r²SCAN gives interstitial hydrogen near the interface between amorphous ZrO2 and the underlying amorphous Al2O3 (d = 1.9 Å from interface 2 into a-ZrO2, bonding: 1 O (q = +1), 2 Zr (q = -1)) (remark: one site in one model; shallow levels aren't counted) a stable charge state at the a-ZrO2 VBM of 1 e and a stable charge q with the Fermi energy at the amorphous ZrO2 conduction-band edge of -1 e.